free-standing (001) slab of antipolar orthorhombic (Pbca) HfO2 with 6 cation layers, indexed with a = 10.0 Å, b = 5.2 Å, c = 5.0 Å, 2 × (O → NH) per 52 Å² on each surface / one-shot HSE06 on r²SCAN+rVV10 orbitals and geometries (remark: not checked against measurements) / surface energy (mean of both faces, relative to the crystal and free NH3 and H2O at 0 K) 2.1 J/m² / energy relative to the bulk monoclinic (P21/c) phase and free NH3 and H2O at 0 K 627.9 meV per cation / energy of the crystal that it was cut from relative to the bulk monoclinic (P21/c) phase 56.9 meV per cation / energy change from the bare film (per O replaced by NH, taking up NH3 and giving off H2O, negative if favorable) 0.578 eV
unsupported 6-cation-layer slab model of the rutile (P42/mnm) TiO2 (101) surface, bare slab subjected to a biaxial strain of +2% / PBEsol on r²SCAN+rVV10 geometries (remark: not checked against measurements) / surface energy (mean of both faces, relative to the equally strained crystal) 1.1 J/m² / magnitude of the difference between its faces' vacuum levels 0.01 eV
freestanding Hf0.5Zr0.5O2 membrane with (100) faces and 6 cation layers, derived from the centrosymmetric Pbcn polymorph, indexing cell: 4.9 × 5.7 × 5.2 Å, cation order: alternating Hf/Zr planes, biaxial strain: -1.5%, adsorbates: none / PBEsol on r²SCAN+rVV10 geometries (remark: not checked against measurements; it may have no barrier to the lower form; only metastable) / surface energy (mean of both faces, relative to the equally strained crystal) 1.9 J/m² / energy relative to the bulk monoclinic (P21/c) phase without strain 729.1 meV per cation / magnitude of the difference between its faces' vacuum levels 0.39 eV
MoSi2, (4 3 -3) face, C11b structure, unreconstructed, vicinal to (110) / r²SCAN+rVV10 on rescaled PBEsol geometries (remark: not checked against measurements) / surface energy 2.7 J/m²
free-standing (001) slab of monoclinic (P21/c) ZrO2 with 6 cation layers, 2 O adsorbed as peroxide per 27 Å² cell on each surface / HSE06 on r²SCAN+rVV10 geometries (remark: not checked against measurements) / surface energy (mean of both faces, relative to the crystal and free O2 at 0 K) 2.0 J/m² / energy relative to the bulk monoclinic (P21/c) phase and free O2 at 0 K 552.1 meV per cation / energy change from the bare film (per O added as a peroxide, taking up O2, negative if favorable) 0.420 eV / magnitude of the difference between its faces' vacuum levels 0.00 eV / change in ionisation energy from the bare film (from the bulk band edge, mean of both faces) 1.31 eV
free-standing (0001) film of 8 cation layers cut from layered hexagonal (P63/mmc) AlN, 3.3 x 3.3 x 4.1 Å reference cell for hkl, uncovered surfaces / PBEsol on r²SCAN+rVV10 geometries (remark: not checked against measurements) / surface energy (mean of both faces) 1.0 J/m² / energy relative to the bulk wurtzite (P63mc) phase 323.1 meV per cation / energy of the crystal that it was cut from relative to the bulk wurtzite (P63mc) phase 183.6 meV per cation / magnitude of the difference between its faces' vacuum levels 0.00 eV
RhSi (space group Pnma, orthorhombic), (102) surface plane, outer planes as cut: Si/Rh/Si/Rh at depths of 0.0/0.1/0.4/0.9 Å, axes: 5.6 × 3.1 × 6.4 Å / rev-vdW-DF2 (remark: not checked against measurements) / surface energy 2.7 J/m²
Ni2Al3 (space group P-3m1, trigonal), (11-21) surface plane, outer planes as cut: Al/Al/Ni/Al at depths of 0.0/0.6/0.9/1.2 Å, axes: 4.0 × 4.0 × 4.9 Å / optB88-vdW//rev-vdW-DF2 (remark: not checked against measurements) / surface energy (at mid-range chemical potentials) 1.8 J/m²
RuAl (space group Pm-3m, cubic), (320) surface plane, unreconstructed vicinal with (110) terraces, next-to-lowest-energy edge termination in PBEsol with chemical potentials halfway between their limits, least coordinated site 8-coordinate Ru, 0.5 Al missing per repeat compared with bulk and terraces / PBEsol (remark: not checked against measurements) / surface energy (chemical potentials midway between the pure elements' limits) 3.1 J/m²
C2/m β-Ga2O3 as a free-standing (100) film of 8 cation layers, 12.2 x 3.0 x 5.8 Å reference cell for hkl, uncovered surfaces / one-shot HSE06 on r²SCAN+rVV10 orbitals and geometries (remark: not checked against measurements) / surface energy (mean of both faces) 0.5 J/m² / energy relative to the bulk β (C2/m) phase 74.3 meV per cation
Rh2Si (space group Pnma, orthorhombic), (102) surface plane, outer planes as cut: Rh/Si/Si2/Si at depths of 0.0/0.2/0.4/0.6 Å, axes: 5.5 × 3.9 × 7.4 Å / rev-vdW-DF2 (remark: not checked against measurements) / surface energy (at mid-range chemical potentials) 2.2 J/m² / surface energy (Si-poor limit) 2.4 J/m² / surface energy (Si-rich limit) 2.0 J/m²
free-standing α-Al2O3(01-12) slab (corundum, R-3c) with 5 cation layers, 4.8 x 4.8 x 13.0 Å reference cell for hkl, uncovered surfaces / PBEsol on r²SCAN+rVV10 geometries (remark: not checked against measurements) / surface energy (mean of both faces) 2.2 J/m² / energy relative to the bulk α (corundum, R-3c) phase 678.1 meV per cation / magnitude of the difference between its faces' vacuum levels 1.77 eV
10-cation-layer free-standing (110) slab of NaCl-type ZnO (Fm-3m), clean slab / PBEsol on r²SCAN+rVV10 geometries (remark: not checked against measurements) / surface energy (mean of both faces) 1.6 J/m² / energy relative to the bulk wurtzite (P63mc) phase 484.1 meV per cation / energy of the crystal that it was cut from relative to the bulk wurtzite (P63mc) phase 226.5 meV per cation / magnitude of the difference between its faces' vacuum levels 0.00 eV
NiAl (space group Pm-3m, cubic), (210) surface plane, outer planes as cut: Al/Ni/Al/Ni at depths of 0.0/0.6/1.3/1.9 Å / r²SCAN+rVV10//rev-vdW-DF2 (remark: not checked against measurements) / surface energy (at mid-range chemical potentials) 2.2 J/m²
WSi2 (space group I4/mmm), (001) surface, outer planes as cut: Si/W/Si/Si at depths of 0.0/1.3/2.6/3.9 Å, axes: 3.2 × 3.2 × 7.9 Å / r²SCAN+rVV10//rev-vdW-DF2 (remark: not checked against measurements) / surface energy 3.0 J/m²
Mo3Al (space group Pm-3n, cubic), (110) surface plane, outer planes as cut: Mo2/Mo2/Mo2/Al2 at depths of 0.0/0.9/1.8/2.6 Å / RPBE//rev-vdW-DF2 (remark: not checked against measurements) / surface energy (at mid-range chemical potentials) 3.1 J/m²